Calculations on monoclinic BaZnBe2F8 (space group C2/m, monoclinic) with r²SCAN shifted to the HSE06 gap yield an index of refraction for 589 nm light polarized perpendicular to the bc-plane of 1.41, a refractive index at 589 nm for light polarized along b of 1.41 and a real part of the refractive index for E ∥ c at 589 nm of 1.43.

With r2SCAN, we obtain for monoclinic La2Ni2Sn (space group C2/c, monoclinic) a Ni–Ni nearest-neighbor distance of 2.45 Å, a dNN(Ni–Sn) of 2.73 Å and a dNN(La–Ni) of 3.00 Å.

With r2SCAN, we obtain for trigonal SrIn2Sn2 (space group P-3m1, trigonal) a main component Vzz of the EFG tensor at Sr of 1.22 ×10²¹ V/m², a (Vxx − Vyy)/Vzz at the Sr site of 0.00, a magnitude of the Sr quadrupole coupling constant of 9.03 MHz, a maximum strontium nuclear quadrupole resonance (NQR) frequency of 1.50 MHz, a main component Vzz of the EFG tensor at In of 3.08 ×10²¹ V/m² and a (Vxx − Vyy)/Vzz at the In site of 0.00.

With r2SCAN, we obtain for orthorhombic Y2RhB6 (space group Pbam, orthorhombic) an Y-4d N(EF) per eV per Y atom of 0.53, a Rh-4d N(EF) per eV per Rh atom of 0.97 and a B-2p N(EF) per eV per B atom of 0.17.

With r2SCAN, we obtain for tetragonal Hf2WFe5B2 (space group P4/mbm, tetragonal) a mean atomic volume of 11.5 Å³ per atom.

With r2SCAN, we obtain for hexagonal Sc3Au2In3 (space group P-62m, hexagonal) an electronic density of states at the Fermi level N(EF) of 0.49 per eV per atom.

Calculations on cubic Rb4PbPa3O12 (space group Im-3m, cubic) with r2SCAN yield an interband ε2 at 0.5 eV of 4.4, an interband ε2 at 0.75 eV of 1.9, an interband ε2 at 1 eV of 0.70, an interband ε2 at 1.25 eV of 1.6, an interband ε2 at 1.5 eV of 1.2 and an interband ε2 at 2 eV of 0.44.

Calculations on rhombohedral BaRh2Cu (space group R3m, rhombohedral) with r2SCAN yield a bulk modulus B of 79 GPa.

With r2SCAN, we obtain for rhombohedral BaNi6Ga12 (space group R-3m, rhombohedral) an electronic density of states at the Fermi level N(EF) of 0.32 per eV per atom.

Calculations on tetragonal RuRh4 (space group I4/m, tetragonal) with r2SCAN yield a Rh–Rh nearest-neighbor distance of 2.66 Å and a dNN(Ru–Rh) of 2.68 Å.

With r²SCAN shifted to the HSE06 gap, we obtain for monoclinic Ba3SrRu2O9 (space group C2/c, monoclinic) a direct-transition absorption onset at α = 1 × 10⁴ cm⁻¹ of 2.88 eV, a theoretical offset of the absorption onset above the band gap of 0.06 eV, a direct-transition absorption onset at α = 10 × 10⁴ cm⁻¹ of 3.07 eV, an α at 589 nm (direct transitions only) of 0.00 per μm and a maximum theoretical PV efficiency for a 0.5-micrometer-thick absorber (direct absorption only) of 5.7 %.

Calculations on TlBiP2Se6 (space group P21/c) with r²SCAN+rVV10 yield an average net Bader charge per Tl atom of 0.60 e, an average net Bader charge per Bi atom of 1.20 e, an average net Bader charge per P atom of 0.41 e and an average net Bader charge per Se atom of -0.43 e.